DFT results

Cl-terminated Si(001)-(2×1) with a subsurface C neighbour (one atom, just below the reaction site), reaction GeH4(g) + Cl* → H* + GeH3Cl(g) (exchange with a surface group; the two bonds swap partners) at a surface Si atom, surface supercell of 2.36 nm²
functional: HSE06-D3(BJ)//r2SCAN+rVV10
remark: not checked against measurements
activation barrier (from the adsorbed state): 1.51 eV
transition-state energy (relative to the separated reactants): 1.31 eV
reverse barrier (from the adsorbed products): 1.39 eV
overall barrier (largest rise from any state to a later one, desorption included): 1.51 eV

gas-phase formation of TaH(CH₃)₂Cl₂ and BH₂CH₃ from Ta(CH₃)₃Cl₂ and BH₃ via ligand exchange
functional: PW6B95-D3(BJ)//ωB97X-D3(BJ)
remark: not checked against measurements
reaction enthalpy at 298 K: -20.4 kJ/mol

CH3NH2 adsorbed on Ru(10-11)
functional: RPBE//rev-vdW-DF2
remark: the same calculation in rev-vdW-DF2 missed its lab check on binding energies
harmonic free energy of adsorption at 10 Pa (200 °C): 0.50 eV
harmonic free energy of adsorption at 10 Pa (300 °C): 0.74 eV
harmonic free energy of adsorption at 10 Pa (400 °C): 0.97 eV

heavily doped InP (F-43m) with 3.12% substitution of P by Se ([Se] = 6.1×10²⁰ cm⁻³), periodically repeated neutral impurity, at the pure host's r2SCAN+rVV10 lattice constants, SOC not included
functional: HSE06 on r2SCAN geometries
remark: this method missed its lab check; the sampled k-points may miss some valleys
rise of the absorption edge (undoped host with as many electrons in jellium): 1.061 eV
optical effective mass (undoped host with as many electrons in jellium): 0.266 m_e
unscreened plasma energy (undoped host with as many electrons in jellium): 1.78 eV

bare Cu(111), surface Cu atom (bonded to 9 Cu, and to S of the adsorbate; 0.1 Å above the adsorbate-free surface's top heavy atom) beside intact adsorbed BuSH, coverage 1.14 per nm²
functional: r2SCAN ΔSCF on r2SCAN+rVV10 geometries
remark: its lab check passed, but had no case like this
core-level Cu 2p3/2 binding energy (from the Fermi level, calibrated to one measured line): 932.79 eV
core-level Cu 2p3/2 binding-energy shift (relative to the substrate's own line): -0.01 eV
initial-state part of the Cu 2p3/2 shift (relative to the substrate's own line): 0.05 eV
final-state (screening) part of the Cu 2p3/2 shift (relative to the substrate's own line): -0.06 eV

amorphous SiO2 with 4.1 OH per nm², band of the bend of OH bonded to Si (mixed with the Si-O stretch of OH bonded to Si; motion of the slab's own bonds; the 2nd highest in wavenumber of 4 such; one mode per cell) at the reacting site before the step O-H* + SiMe2(NMe2)2 → O-SiMe(NMe2)2* + CH4, 1.5 nm² cell
functional: PBEsol
remark: not checked against measurements; one small patch, and a learned potential made the glass; rough, from few k-points
infrared intensity (per cell, summed over both in-plane directions): 41 km/mol

Cu substituting for Ni in amorphous Ni₆₀Nb₄₀, averaged over sites
functional: PBEsol on r2SCAN geometries
remark: not checked against measurements; a learned potential made the glass; only 2 sites gave a value
substitution energy (against bulk Cu and bulk Ni): 0.60 eV

Si dangling bond with mixed back-bonding (two C, one N) near nitrided-SiO₂-covered 4H-SiC(11-20), 0.6 Å into the 4H-SiC from interface 1, total charge 0, reaction: Si• + HF → Si-F + H
functional: r2SCAN + harmonic transition-state theory
remark: one path at one site in one model; only H's modes are counted; no tunnelling; not checked against measurements
kinetic isotope effect on the forward rate, hydrogen over deuterium (at 125 °C): 4.9
kinetic isotope effect on the forward rate, hydrogen over deuterium (at 400 °C): 2.7

homogeneous gas-phase silylation step TiBr₄ + Si₂H₆ → Ti(SiH₃)Br₃ + SiH₃Br
functional: transition-state theory with Eckart tunneling on PBE0-D3(BJ)//ωB97X-D3(BJ)
remark: not checked against measurements
log10 of the rate constant in cm³ molecule⁻¹ s⁻¹ (100 °C, high-pressure limit): -35.4
log10 of the rate constant in cm³ molecule⁻¹ s⁻¹ (200 °C, high-pressure limit): -30.9
log10 of the rate constant in cm³ molecule⁻¹ s⁻¹ (300 °C, high-pressure limit): -27.9
log10 of the rate constant in cm³ molecule⁻¹ s⁻¹ (400 °C, high-pressure limit): -25.8

fcc La [Fm-3m]
functional: r2SCAN
remark: the structure isn't fully relaxed; the lattice has imaginary phonons at 295 K in one or more functionals
lattice constant a: 5.291 Å
measured: a = 5.296 Å (β, fcc)

amorphous HfO2 with 6.7 OH per nm², Ga atom (bonded to 3 C, and to O of the surface) of intact adsorbed GaMe3, coverage 0.84 per nm²
functional: r2SCAN+rVV10
remark: one small patch, and a learned potential made the glass
shortest bond length Ga-C: 1.98 Å
longest bond length Ga-C: 2.01 Å
bond length Ga-O (to the surface): 2.05 Å
height above the adsorbate-free surface's top heavy atom: 0.5 Å

non-crystalline InGaZnO₄, O atom (bonded to 1 In, 1 Ga and 2 Zn; 3.75 Å from the defect) at an O vacancy (charge 0; the missing O was bonded to 3 In and 1 Ga; nearest metals In at 1.9 Å, In at 2.0 Å, In at 2.5 Å, Ga at 2.5 Å and Ga at 2.9 Å)
functional: r2SCAN
remark: not checked against measurements; a learned potential made the glass; with the core hole its sign may differ
initial-state O 1s binding-energy shift (relative to its element's mean in the defect-free film): -0.16 eV
initial-state O 1s binding-energy shift (relative to the same atom without the defect): 0.06 eV